DFT results

With r²SCAN+rVV10, we obtain for tetragonal Y2PS in I4_1/amd an energy of formation of -2.17 eV per atom.

Calculations on the (001) surface plane of kingstonite (Rh3S4) in C2/m (slab: large) with BEEF-vdW, on RPBE's structures yield an adsorption energy of H by BEEF-vdW of 0.04 eV.

Calculations on the (001) surface plane of tetragonal HoRh2Ge2 in I4/mmm with r2SCAN meta-GGA yield a surface energy of 1.27 J/m².

With r2SCAN meta-GGA, we obtain for the (10-10) surface plane of rhombohedral La3Ir2 in R-3 (remark: perhaps lowered by a distortion) a surface energy of 0.84 J/m².

With HSE06 hybrid DFT, we obtain for cubic Ca2Sn in Fm-3m a calculated least direct gap of 1.22 eV and a calculated band gap with spin-orbit coupling of 0.93 eV. In the lab, Ca2Sn (PbCl2 type, Pnma) shows a band gap of 0.9 eV. In the lab, Ca2Sn (Pnma) shows a band gap of 0.9 eV (298 K).

Calculations on tetragonal TaNb2O6 in P4_2/mnm with DFT (PBEsol) yield a density of 7.28 g/cm³, an energy above competing phases of 31 meV/atom and a states at Fermi level of 0.24 per eV per atom.

Calculations on tetragonal La5Si3 in I4/mcm with r2SCAN meta-GGA yield a largest atomic moment of 0.35 μB, a magnetisation of 0.05 T, a size of the spin polarisation at Fermi level of 43 % and a lead of parallel spins over the best other order of 40 meV per magnetic atom.

Calculations on cubic HfO2 in Fm-3m with r2SCAN meta-GGA yield a depth of the self-trapped electron's level of 0.87 eV, an electron self-trapping energy of 0.14 eV and a self-trapping energy of an electron on a metal or metalloid of 0.14 eV.